At the DFT-HSE06 level, AgBaMg (space group P-6m2, hexagonal) shows a volume of 34.0 Å³ per atom. According to DFT (LDA), GePb<sub>2</sub>Sn (space group P3m1, trigonal) (remark: without LO-TO splitting) has a highest zone-center phonon of 188 cm⁻¹. At the DFT-PBEsol level, Cd<sub>3</sub>S<sub>3</sub>SnTe (space group R3m, rhombohedral) (constrained to the Cd<sub>3</sub>ZnS<sub>3</sub>Te lattice) (remark: without LO-TO splitting) shows a highest zone-center phonon of 280 cm⁻¹. According to HSE12s, GaLi<sub>2</sub>Mg (space group Fm-3m, cubic) (remark: without LO-TO splitting) has a highest zone-center phonon of 359 cm⁻¹.